[r2SCAN+rVV10] CdMg₃Te₄ (P4̄m2), B interstitial: binding energy E_b of one inserted B atom = -4.46 eV, change in cell volume induced by one extra boron atom = 20.2 Å3, change in total magnetic moment of the cell on adding one B atom = 1 Bohr magnetons
[an optimally tuned hybrid with spin-orbit coupling] Cu2ZnSiS4 (Pmn21): calculated electronic band gap = 2.96 eV [measured: band gap 3.1 eV (wurtz-stannite, indirect, E parallel to c, extrapolated to 0 K)]
[an optimally tuned hybrid (PBE-based)] Zn3V2O8 (Cmce): tuned amount of Fock exchange in the short range = 20.3 %, mean-square spread of the Wannier orbital chosen for optimal tuning = 1.01 Å²
[r2SCAN with the RPA's correction] molybdenum triboride (R3̄m), neutral B vacancy: vacancy formation energy for the most electronegative species with RPA correction = 2.15 eV
[r2SCANh] Ge₇HfO₄₈Te₈Zn₈ (P312): calculated electronic band gap = 3.75 eV
[r2SCAN] AgIr₂S₄ (Fd3̄m), neutral Ir vacancy, Ir-rich: formation energy E_f = 2.95 eV
[r2SCAN] AcInPt₂ (P6₃/mmc): calculated electronic band gap = 0.00 eV
[r2SCAN] Ir₅La(202̄1) surface (P6/mmm): workfunction = 4.26 eV